Simulation summary

dithorium oxide phosphate (Th2O(PO4)2) (Cmce, no. 64), substitutional La on the Th site, Δμ at the growth limit of lowest defect ΔHf by r²SCAN with HSE06 band edges → defect formation energy at mid-gap 0.47 eV
Cd4SeS3 (Pmn2_1, no. 31), Se self-interstitial by r²SCAN+rVV10 with HSE06 band edges → ZPL position for electron capture by a center of charge +1 1.43 eV, E_rel (e⁻ capture at q = +1) 0.41 eV, luminescence band maximum for radiative capture of an electron by the defect with charge +1 1.02 eV, emission FWHM at 300 K for electron capture in charge state +1 0.35 eV
InGaZnO4 (P2/m), Hf on In's site next to interstitial H, an ordered alloy by HSE06 → defect magnetic moment μ in the q = +2 state 0 μB
zircon (ZrSiO4), defect pair of substitutional N on the O site and substitutional F on the O site by r2SCAN → lowest calculated energy vs. the NN pair (charge 0, separation 4.93 Å) 0.33 eV
Cu2HgSnS4 (I-42m, no. 121), substitutional Gd on the Hg site by HSE06 (remark: 4f levels left out) → E(+/0) - E_VBM 0.69 eV, E_CBM - E(+/0) 0.00 eV
Ir0.25Al0.75F3 (R-3c, no. 167), random substitutional alloy by r2SCAN → atomic volume 11.0 Å3/atom
wurtzite GaN (P63mc), C on Ga's site next to a vacancy of Ga by r2SCAN → E(2+/+) - E_VBM -0.12 eV, E(+/0) - E_VBM 0.39 eV, E(0/-) - E_VBM 1.06 eV, E(-/2-) - E_VBM 1.50 eV
Ag2CdSnSe2S2 (Fmm2), (101) surface, ending in S over CdSn and, on the other side, ending in Se2S over 2 Ag by r²SCAN+rVV10 → average surface formation energy 0.56 J/m^2, average isotropic surface stress (positive = tensile) 0.2 N/m
perovskite calcium tin oxide, vacancy on the Ca sublattice by HSE06 (remark: further charges may be stable) → E(2+/2-) - E_VBM 1.42 eV, E_CBM - E(2+/2-) 2.76 eV
SnTaSe4 (C2/c, no. 15) by r²SCAN+rVV10 → centre-to-centre layer separation in the crystal 7.83 Å, closest atomic contact between neighboring layers 3.58 Å
KBOF2 (P2_1/c, no. 14), O antisite on the F site, on the 4e position, fractional coordinates 0.42, 0.17, 0.68 by r²SCAN with HSE06 band edges (remark: further charges may be stable) → E(+/0) - E_VBM 0.78 eV, E_CBM - E(+/0) 7.33 eV, E(0/-) - E_VBM 3.23 eV, E_CBM - E(0/-) 4.88 eV
M'-LuTaO4 (P2/c), O vacancy, site 4g at 0.27 0.43 -0.0 by r²SCAN with HSE06 band edges (remark: further charges may be stable) → number of unpaired electrons in the +2 charge state 0.00, number of unpaired electrons in the 0 charge state 0.00, number of unpaired electrons in the -1 charge state 1, number of unpaired electrons in the -2 charge state 0.00
In1.3Lu0.7Si2O7 (C2/m, no. 12), random substitutional alloy by r2SCAN → formation energy -2.85 eV/atom
ZnGa4As4S (R3m), C on As's site, site 3a at 0 0 0.75 by DD-RSH-CAM → E(0/-) - E_VBM 0.04 eV, E_CBM - E(0/-) 1.58 eV
CsNa8B21O36 (I-4, no. 82), vacancy on the Cs sublattice, Δμ at the growth limit of lowest defect ΔHf by r²SCAN with HSE06 band edges (remark: further charges may be stable) → formation energy (charge 0, Fermi level at VBM) 1.72 eV, formation energy (charge -1, Fermi level at VBM) 3.84 eV
alpha-Mg2P2O7 (P21/c), (110) surface, ending in O over 3 O by r2SCAN → perpendicular relaxation of the outermost oxygen atoms away from the slab's central plane -0.48 Å
Ge3Se2S (C2/m), (001) surface, ending in half a plane of Ge over SeS2 and, on the other side, ending in half a plane of Ge over Ge by r2SCAN → average isotropic surface stress (positive = tensile) 0.2 N/m
LiSrBO3 (P2_1/c, no. 14), (100)-oriented surface, outermost layer O, subsurface Li, from the bulk band edges by r2SCAN → electron affinity (EA) 0.73 eV
gamma-tantalum oxide nitride, substitutional Co on the Ta site, 4i site at (0.19, 0, 0.8), under the growth conditions most favorable for the defect by r²SCAN with HSE06 band edges → defect formation energy at mid-gap 5.24 eV
Co9Si4B2 (I-42m, no. 121), (001)-oriented surface, outermost layer 2 Si, subsurface 8 Co by r2SCAN → work function φ 4.74 eV
Ag2GeTeS2 (Imm2), Te on Ge's site by r²SCAN+rVV10 with HSE06 band edges → number of unpaired electrons in the +1 charge state 1, number of unpaired electrons in the 0 charge state 0.00
Eu2SiN3 (Cmce, no. 64), (021)-oriented surface, outermost layer EuSiN2, subsurface Eu and, on the other side, outermost layer EuN, subsurface EuN by r2SCAN → average surface formation energy 1.33 J/m^2, average isotropic surface stress (positive = tensile) 1.1 N/m
GdAl2Si2 (P-3m1, no. 164), (0001)-oriented surface, outermost layer Al, subsurface Si by r2SCAN → perpendicular relaxation of the outermost aluminum atoms away from the slab's central plane -0.11 Å
Sc4ZrO (C2/c, no. 15), (100)-oriented surface, outermost layer Sc, subsurface Zr by r2SCAN → work function φ 3.33 eV